DFT results

At the r2SCAN+rVV10 level, Ba2SnSbO6 (Fm-3m) shows a magnetic moment of 0.00 μB/atom.

According to optB88-vdW, orthorhombic BiAlTe (Pnma) has a magnetic moment of 0.00 μB/atom.

According to HSE06, rhombohedral Gd8W9Mo3O48 (R3) (remark: the magnetic order is undecided) has a magnetic moment of 0.00 μB/atom.

At the HSE06+D3 level, triclinic TaW5ReS22 (P1) shows a magnetic moment of 0.00 μB/atom.

According to r2SCAN, triclinic CuWMoO7 (P-1) has a magnetic moment of 0.00 μB/atom.

According to rev-vdW-DF2, orthorhombic Si3As2Se8 (Pccm) has a magnetic moment of 0.00 μB/atom.

At the HSE06 level, monoclinic Zn2Sn2AsP3 (C2) shows a magnetic moment of 0.00 μB/atom.

According to HSE06, triclinic Pb4La2O7 (P-1) has a magnetic moment of 0.00 μB/atom.

According to r2SCAN+rVV10, trigonal ScIn2S4 (P-3m1) has a magnetic moment of 0.00 μB/atom.

At the r2SCANh level, monoclinic sodium ditungstate (Na2W2O7) (C2) shows a magnetic moment of 0.00 μB/atom.

According to r2SCAN+U, monoclinic Y2NiGeO6 (P21/c) has a magnetic moment of 0.00 μB/atom.

According to r2SCANh, trigonal CdGe4Te4Se (P3m1) has a magnetic moment of 0.00 μB/atom.

According to r2SCAN, Ti3AlN (Pm-3m) has a magnetic moment of 0.00 μB/atom.

According to r2SCAN+rVV10, LiAg3Ti2Se6 (P31m) has a magnetic moment of 0.00 μB/atom.

At the r2SCAN level, monoclinic hafnium pyrophosphate (HfP2O7) (P21/c) shows a magnetic moment of 0.00 μB/atom.

According to r2SCAN+rVV10, trigonal AgRh2Ir3Sb4Te2Se6 (P-3) has a magnetic moment of 0.00 μB/atom.

At the HSE06 level, InP10N17 (Cm) shows a magnetic moment of 0.00 μB/atom.

According to r2SCAN+rVV10, ScMgRuB6 (Pbam) has a magnetic moment of 0.00 μB/atom.

At the r2SCAN+rVV10 level, WC-type zirconium monosulfide (P-6m2) shows a magnetic moment of 0.00 μB/atom.

According to LDA, monoclinic TiCu3Au (Cm) has a magnetic moment of 0.00 μB/atom.

According to r2SCAN, tetragonal TaNb2Al (P42/mmc) has a magnetic moment of 0.00 μB/atom.

At the r2SCAN+rVV10 level, monoclinic Ge4Te3Se (P2/c) shows a magnetic moment of 0.00 μB/atom.

At the r2SCAN+rVV10 level, triclinic tin tungstate (SnWO4) (P-1) shows a magnetic moment of 0.00 μB/atom.

At the r2SCAN level, pyrite platinum pernitride shows a magnetic moment of 0.00 μB/atom.